formula, symmetry, case, functional, remark, result
Ho₃Sr₂Te₆, C2/m, (10-1) face, r²SCAN, "on (10−1), O next to Ho, H to Te", r2SCAN activation energy for dissociation of adsorbed H₂O 1.04 eV; r2SCAN activation energy for H₂O dissociation from the gas phase 0.13 eV; TS energy for H₂O bond scission calculated with the r2SCAN meta-GGA 0.131 eV
Zr4Cu3, I4/mmm, (001) surface, r²SCAN, "on the Zr side of (001), nearest to Zr", r2SCAN activation energy for dissociation of adsorbed H₂O 0.12 eV; TS energy for H₂O bond scission calculated with the r2SCAN meta-GGA -0.847 eV
SrSb₂, P2₁/m, (10-2) face, r²SCAN, "on (10−2), O next to Sr, H to Sb and Sr", r2SCAN activation energy for dissociation of adsorbed H₂O 0.51 eV; TS energy for H₂O bond scission calculated with the r2SCAN meta-GGA -0.48 eV
ReNbTa₂, Fm-3m, (110) face, r²SCAN, "on (110), O next to Nb and Ta, H to Nb and Re", r2SCAN activation energy for dissociation of adsorbed H₂O 0.33 eV; TS energy for H₂O bond scission calculated with the r2SCAN meta-GGA -0.506 eV
hexagonal Pd2Ge, P-62m, (11-21) surface, r²SCAN, "on the first side of (11−21), O next to Ge, H to Pd", r2SCAN activation energy for dissociation of adsorbed H₂O 0.99 eV; r2SCAN activation energy for H₂O dissociation from the gas phase 0.69 eV; r2SCAN energy of H₂O fragments coadsorbed on neighboring sites -0.25 eV; TS energy for H₂O bond scission calculated with the r2SCAN meta-GGA 0.688 eV
GaZn₂Zr, P4/mmm, (111) face, r²SCAN, "on (111), next to Zr", r2SCAN activation energy for dissociation of adsorbed H₂O 0.50 eV; TS energy for H₂O bond scission calculated with the r2SCAN meta-GGA -0.231 eV
Ti₃Hf₂N₄, P-3m1, (10-13) face, r²SCAN, "on (10−13), next to Ti", r2SCAN activation energy for dissociation of adsorbed H₂O 0.25 eV; r2SCAN energy of H₂O fragments coadsorbed on neighboring sites -3.97 eV; TS energy for H₂O bond scission calculated with the r2SCAN meta-GGA -0.527 eV
AgSn2As3, Cc, (010) surface, r²SCAN, "on (010), O next to Sn, H to As", r2SCAN activation energy for dissociation of adsorbed H₂O 0.84 eV; r2SCAN activation energy for H₂O dissociation from the gas phase 0.17 eV; r2SCAN energy of H₂O fragments coadsorbed on neighboring sites -0.71 eV; TS energy for H₂O bond scission calculated with the r2SCAN meta-GGA 0.168 eV